When the reaction GeH4(g) + H* → GeH3* + H2(g) (exchange with a surface group; the molecule's Ge atom gives one of its own H atoms to the leaving group, and takes the surface's) at a surface Si atom on H-passivated Si(001)-(2×1) with +1.5% biaxial in-plane strain (2.44 nm² cell) is calculated with ωB97M-V//r2SCAN+rVV10 (remark: not checked against measurements), the adsorption energy before reaction (negative if bound) is -0.28 eV, the reaction energy from separated reactants to separated products is -0.25 eV, the reaction energy from separated reactants to adsorbed products, before desorption is -0.29 eV and the product desorption energy is 0.04 eV.

When the etch step (*Ge)2(*GeF)GeF + HF(g) → (*Ge)(*GeF)GeF2 + *GeH (HF breaking the Ge-Ge back bond) on dimerized Ge(100)-(2×1) with one terminal Ge-F bond per dimer atom (1.28 nm² cell) is calculated with r2SCAN+rVV10 (remark: not checked against measurements), the reactant adsorption energy (negative if bound) is -0.58 eV and the E(product) − E(separated reactants) is 0.11 eV.

When the reaction SiH3(g) + H* → SiH4(g) (abstraction by a radical) at a surface Si atom on hydrogen-terminated 4H-SiC(0001) surface (0.98 nm² cell) is calculated with r2SCAN+rVV10 (remark: not checked against measurements), the adsorption energy before reaction (negative if bound) is -0.14 eV, the reaction energy from separated reactants to separated products is -0.08 eV, the reaction energy from separated reactants to adsorbed products, before desorption is -0.19 eV and the product desorption energy is 0.11 eV.

We ran r2SCAN+rVV10 on the etch step (*O)3SiF + MeOH(g) → (*O)2SiF(OCH3) + *OH (MeOH breaking the Si-O back bond) on α-cristobalite SiO2(101) with 4.9 single silanols per nm² (1.63 nm² cell) (remark: not checked against measurements) and found that its reactant adsorption energy (negative if bound) is -0.76 eV, its E(product) − E(separated reactants) is 0.34 eV and its E(product) − E(separated reactants) at the best site found is -0.23 eV.

When the reaction PH3(g) → PH2* + H* (dissociative adsorption) at the two atoms of one dimer (bare Si and bare Si) on clean Si(001)-2×1, with one Ge atom in the nearest like top site that isn't bonded to the site (2.36 nm² cell) is calculated with rev-vdW-DF2//r2SCAN+rVV10 (remark: not checked against measurements; the adsorbed state is at another site), the adsorption energy before reaction (negative if bound) is -1.19 eV.

We ran RPBE//r2SCAN+rVV10 on the reaction O-H* + Zr(NMe2)4 → O-Zr(NMe2)3* + HNMe2 (first ligand exchange) on amorphous Ta2O5 with 4.7 OH per nm² (1.27 nm² cell) (remark: not checked against measurements; one patch of a glass that a learned potential made) and found that its adsorption energy before reaction (negative if bound) is 0.33 eV and its reaction energy from separated reactants to adsorbed products, before desorption is -0.08 eV.